{"formula": "Ta2WMoS8", "sg": "Imm2", "case": "O dopant on a S site (site 3 of 4), substituted fraction x = 1/16", "xc": "DFT (r2SCAN)", "density of states within about 0.4 eV of the Fermi energy [states/eV per atom]": 0.284}
{"formula": "PtMn", "sg": "P4/mmm", "case": "Ta dopant on a Mn site, substituted fraction x = 1/16", "xc": "hybrid DFT (HSE06)", "remark": "doubtful: the run may have ended in a false, metastable or unconverged electronic or spin state", "density of states within about 0.4 eV of the Fermi energy [states/eV per atom]": 0.270}